ωB97X-D3(BJ) run on gaseous WCl5(NH2), name: amidopentachlorotungsten finished: largest angle subtended at W by Cl and N = 180 degrees
ωB97M-V//ωB97X-D3(BJ) run on gas-phase ion-pair formation e⁻ + GaMe(SH) → GaMe⁺ + SH⁻ + e⁻ (remark: not checked against measurements) finished: thermochemical onset at 0 K = 7.53 eV
harmonic transition-state theory on optB88-vdW//rev-vdW-DF2 run on elementary step *Rh(CH2CHCH2)2 + *H → *Rh(CH2CHCH2) + *CH3CHCH2 on the Si-terminated RhSi(011) surface (MnP structure, b < a < c) (remark: the same calculation in rev-vdW-DF2 missed its lab check on barriers; the saddle is only one stage's, and another may be higher; DFT didn't follow the whole path) finished: lg(kf/s⁻¹) at 200 °C, site-normalised, unit coverages = 4.9, lg(kf/s⁻¹) at 300 °C, site-normalised, unit coverages = 6.6, lg(kf/s⁻¹) at 400 °C, site-normalised, unit coverages = 7.7, log10 kb (s⁻¹ per site, unit coverages) at 300 °C = 1.7
transition-state theory with Eckart tunneling on ωB97M-V//ωB97X-D3(BJ) run on the gas-phase abstraction IrCl3 + SiH3 → IrCl2 + SiH3Cl (remark: not checked against measurements; in ωB97M-V at 300 °C it's limited by collisions, so only an upper bound; overstated, as the saddle lies below the reactants; strong spin-orbit coupling is left out) finished: decadic logarithm of the reaction rate constant in cm³ per molecule per second at 100 °C in the high-pressure limit = -9.4, decadic logarithm of the reaction rate constant in cm³ per molecule per second at 200 °C in the high-pressure limit = -9.3, decadic logarithm of the reaction rate constant in cm³ per molecule per second at 300 °C in the high-pressure limit = -9.3, decadic logarithm of the reaction rate constant in cm³ per molecule per second at 400 °C in the high-pressure limit = -9.3